First-principles data

rutile SnO2, (V_O + Zn_Sn) complex, charge +1, spin 1/2, about Cs symmetry, nucleus: Sn with 6 O at 2.06 to 2.08 Å, 4.82 Å from the atom with the most spin, mean of 2 alike by hybrid DFT (HSE06) (remark: the isotropic part lacks core polarization) => A(¹¹⁹Sn) principal value (smallest in magnitude) 10.3 MHz, ¹¹⁹Sn HFC tensor principal value (second largest in magnitude) 12.7 MHz, principal ¹¹⁹Sn hyperfine coupling constant of largest magnitude 12.8 MHz